DFT results

gaseous MnCp(CO)(PH3), name: carbonyl(cyclopentadienyl)(phosphine)manganese
functional: ωB97X-D3(BJ)
remark: a ground state's spin is unsure
Hirshfeld charge on the Mn atom: 0.02 e
Hirshfeld charge on the cyclopentadienyl ligand: -0.06 e
Hirshfeld charge on the carbonyl ligand: -0.15 e
Hirshfeld charge on the phosphine ligand: 0.19 e
Hirshfeld spin population on the Mn atom: 1.95
Hirshfeld spin population on the cyclopentadienyl ligand: 0.05

pristine (010) facet of Pnma NiSi (smallest lattice constant b), C atom (bonded to O and Co, and to Ni of the surface) of intact adsorbed CoCp(CO)2, 0.89 nm⁻² coverage
functional: r2SCAN ΔSCF on r2SCAN+rVV10 geometries
remark: not checked against measurements; the thin slab distorts; the surface is metastable, as it has a lower form; partly dissociated, with a bond stretched by over 18%
initial-state part of the C 1s shift (relative to C bonded to O and Co in gaseous CoCp(CO)2, after adding the adsorbate-free surface's work function): 0.37 eV

bare, distorted (100) surface of cubic TaN, surface Ta atom (bonded to 5 N, and to N of the adsorbate; 0.5 Å below the adsorbate-free surface's top heavy atom; one of 2 alike) beside intact adsorbed Ta(NMe2)5, 0.65 nm⁻² coverage
functional: r2SCAN on r2SCAN+rVV10 geometries
remark: the thin slab distorts; the surface is metastable, as it has a lower form; partly dissociated, with a bond stretched by over 18%
Bader charge of Ta (ground state): 1.75 e
Bader charge of Ta (with the core hole, counting its charge): 1.24 e

α-cristobalite SiO$_2$(101) surface with a coverage of 4.9 Cl/nm², etch step (*O)SiCl3 + HCl(g) → *OH + SiCl4(g) (HCl breaking the last Si-O back bond; once the site has reacted with 2 HCl), supercell cross-section 1.63 nm²
functional: HSE06-D3(BJ)//r2SCAN+rVV10
remark: not checked against measurements
adsorption energy before reaction (negative if bound): -0.23 eV
reaction energy (from the separated reactants to the separated products): 0.54 eV
reaction energy (from the separated reactants to the separated products, at the best site found): 0.44 eV
reaction energy (from the separated reactants to the adsorbed products, before desorption): 0.04 eV
desorption energy of the gaseous product: 0.50 eV

zinc-blende boron nitride, Ir$_{\mathrm{B}}$
functional: hybrid DFT (HSE06)
distance from the Ir atom to its nearest neighbour, N (charge -1): 1.91 Å
displacement of the Ir atom from the lattice site (charge -1): 0.00 Å
distance from the Ir atom to its nearest neighbour, N (charge -2): 1.91 Å
displacement of the Ir atom from the lattice site (charge -2): 0.10 Å

an SnS-type monolayer of SnTe, at +2% strain along the zigzag axis with the other axis held, in a form with no polar shift, on the polar form's lattice
functional: DFT-PBEsol
remark: not checked against measurements; the gap closes, so it's sensitive to the k-mesh; it has no polar well
energy relative to the polar form: 0.00 meV per 4-atom cell

a (111) superlattice of perovskite SrZrO3 and BaZrO3, 1 and 1 cation planes in turn, stress-free, space group Pmn21
functional: r2SCAN+rVV10
remark: not checked against measurements
largest displacement of O from its ideal site: 0.43 Å

the gas-phase dissociation Cr(CO)4(OH2)⁺ → Cr(CO)3(OH2)⁺ + CO
functional: ωB97M-V//ωB97X-D3(BJ)
remark: not checked against measurements; far from the other functionals; the double hybrid and the other functionals disagree; a ground state's spin is unsure
dissociation energy at 0 K: 0.50 eV

atomic H adsorbed on Mo(110) precovered with 1.7 PhMe per nm², cell cross-section 1.75 nm^2
functional: r2SCAN+rVV10//rev-vdW-DF2
remark: the same calculation in rev-vdW-DF2 missed its lab check on clean surfaces; the search may have missed a lower arrangement of the layer; the clean surface's cell may differ in width
change in adsorption energy from the clean surface (positive if weaker): 0.00 eV

wurtzite gallium(III) nitride, Fe$_{\mathrm{Ga}}$-Be$_{\mathrm{i}}$ pair, charge +1, spin 2, about Cs symmetry, nucleus: Ga with 4 N at 1.92 to 1.96 Å, 3.23 Å from the atom with the most spin
functional: r2SCAN on HSE06 geometries
remark: the isotropic part lacks core polarization; in a test radical the isotropic part was over 25% off the all-electron value
isotropic ⁶⁹Ga hyperfine coupling a: 15.5 MHz
axial ⁶⁹Ga hyperfine coupling b (A∥ = a + 2b): 1.23 MHz

monoclinic hafnia (P2$_1$/c, monoclinic), Sc$_{\mathrm{Hf}}$-Sc$_{\mathrm{Hf}}$ pair, charge 0, atom: O with 1 O at 1.49 Å, 1 Sc at 2.10 Å and 1 Hf at 2.23 Å, 2.1 Å from the defect
functional: PBEsol ΔSCF on r2SCAN geometries
remark: such values missed their lab check; less sure, as charge may have moved towards the hole
core-level O 1s binding-energy shift (relative to the same site in the perfect crystal): 2.27 eV
core-level O 1s binding-energy shift (relative to the mean over O's sites in the perfect crystal): 2.04 eV

zinc- and titanium-codoped wurtzite AlN, with 8.33% and 8.33% of cation sites occupied, respectively, -3% biaxially strained (0001) film, disorder represented by a single Al$_{40}$Zn$_4$Ti$_4$N$_{48}$ SQS, concerted polarization flip through the flat-layered hexagonal structure
functional: DFT (LDA)
remark: the same calculation in r2SCAN+rVV10 missed its lab check; real films switch at far lower fields
intrinsic coercive field from the path's steepest slope (forward): 45.0 MV/cm
intrinsic coercive field from the path's steepest slope (backward): 44.5 MV/cm

O vacancy close to an interface in the HfO$_2$:Al/SiO$_2$/Si(001) stack, 0.8 Å into the amorphous SiO2 from interface 2, the first interface of SiO2 with HfO2, total charge 0, reaction: Si-Si + H2O → Si-OH + H-Si
functional: HISS
remark: one path at one site in one model; an end point may not be fully relaxed; may include a change elsewhere in the stack; not checked against measurements
energy of the initial state relative to the neutral site alone and H2O in the gas: 0.20 eV
energy of the transition state relative to the neutral site alone and H2O in the gas: 1.99 eV
energy of the final state relative to the neutral site alone and H2O in the gas: -1.19 eV

α-aluminum oxide (R$\bar{3}$c, rhombohedral), Hf$_{\mathrm{Al}}$-Va$_{\mathrm{O}}$ pair, charge -2, spin 1/2, about C1 symmetry, nucleus: Al with 3 O at 1.78 to 1.88 Å, 2.57 Å from the atom with the most spin
functional: r2SCAN on HSE06 geometries
quadrupole coupling eQVzz/h of ²⁷Al: -15.0 MHz
net spin on the atom (in its Voronoi cell): 0.052 electrons

bimolecular gas-phase exchange Hf(CH$_3$O)$_2$(CH$_3$)$_2$ + Al(CH$_3$)$_3$ → Hf(CH$_3$O)(CH$_3$)$_3$ + Al(CH$_3$O)(CH$_3$)$_2$
functional: collision-limit rate theory on PW6B95-D3(BJ)//ωB97X-D3(BJ)
remark: not checked against measurements; no saddle was found, and the real rate may be far lower; the pair may be trapped as a complex
log10 of an upper bound on the rate constant in cm³ molecule⁻¹ s⁻¹ (100 °C, high-pressure limit): -16.1
log10 of an upper bound on the rate constant in cm³ molecule⁻¹ s⁻¹ (200 °C, high-pressure limit): -14.6
log10 of an upper bound on the rate constant in cm³ molecule⁻¹ s⁻¹ (300 °C, high-pressure limit): -13.6
log10 of an upper bound on the rate constant in cm³ molecule⁻¹ s⁻¹ (400 °C, high-pressure limit): -12.8

cubic yttria, Sb$_{\mathrm{Y}}$, charge -3, spin 1/2, on the Y site with 6 O at a mean 2.28 Å, about C2 symmetry, nucleus: O with 1 Sb at 2.15 Å and 3 Y at 2.15 to 2.18 Å, 2.15 Å from the atom with the most spin, mean of 2 alike
functional: hybrid DFT (HSE06)
remark: this charge is never the stable one
isotropic ¹⁷O hyperfine coupling a: -24.3 MHz
axial ¹⁷O hyperfine coupling b (A∥ = a + 2b): -13.1 MHz
quadrupole coupling eQVzz/h of ¹⁷O: -2.22 MHz
field-gradient asymmetry η: 0.35
net spin on the atom (in its Voronoi cell): 0.091 electrons
net s spin on the atom (in its PAW sphere): 0.003 electrons